the aqueous oxidation of the Si-C bond of Si(OH)3-CH2SiH3 (a cluster model of SiC or SiCO) by peracetic acid, 3 further explicit waters, etchant at 1 mol/L, multistep oxidation; ωB97M-V/SMD//B3LYP-D4 (remark: this method missed its lab check); ΔE_elec of the reactant complex vs. separated reactants -51.6 kJ/mol; electronic energy of TS1 (Si–O bond formation and H transfer) relative to the separated reactants 39.3 kJ/mol; electronic energy of the adduct intermediate relative to the separated reactants -10.1 kJ/mol; electronic energy of the product complex relative to the isolated reactants -370.7 kJ/mol
the aqueous cleavage of the Si-Si bond of Si(SiH3)2(OH)-SiH3 (a cluster model of silicon) by F⁻ with NH4⁺, 3 further explicit waters, etchant at 1 mol/L, its parts already together, associative path; ωB97M-V/SMD//B3LYP-D4 (remark: this method missed its lab check); ΔE_elec of the reactant complex vs. separated reactants -43.7 kJ/mol; electronic energy of the Si–F bond-forming first transition state with respect to the separated reactants -17.4 kJ/mol; Eel(INT1, adduct) − Eel(separated reactants) -30.2 kJ/mol; Eel(TS2, Si–Si breaking) − Eel(separated reactants) 3.8 kJ/mol; Eel(INT2, bond cleaved, new group on the center) − Eel(separated reactants) 7.7 kJ/mol; electronic energy change from the separated reactants to transition state 3 (hydrogen transfer) 17.1 kJ/mol